Computed values

At the rev-vdW-DF2 level, the reaction RhO(cod)* → RhO* + cod* on Rh(211) (cod: 1,5-cyclooctadiene) shows a d(Rh–C) at the transition state for the bond being cleaved of 2.65 Å, a modulus of the imaginary harmonic frequency of the transition structure on a rigid slab of 54 cm⁻¹, a Q_ads^TS (Bader, net) of -0.44 e and a ΔZPE‡ (forward) of -0.04 eV.